Calculated properties

full matrix elements in PBEsol, on HSE06's bands gives BeGeAs2 [I-42d] (carriers: holes) a hole mobility calculated with full matrix elements of 760 cm2/V·s.